DFT results

- polar o-phase (Pca21) ZrO2 (011) film with 6 layers of metal ions and vacuum on both sides, uncapped clean surfaces, c-axis polar: one-shot HSE06 on r2SCAN+rVV10 orbitals and geometries (remark: not checked against measurements; it may have no barrier to the lower form; only metastable; the k-mesh can miss a band edge) ionisation energy of the positively polarised face 5.96 eV, ionization energy of the negative polar surface 7.03 eV, electron affinity χ of the positively poled surface 1.31 eV, electron affinity (EA) on the face with negative polarisation charge 2.37 eV, theoretical E_gap (counting any surface states) 4.7 eV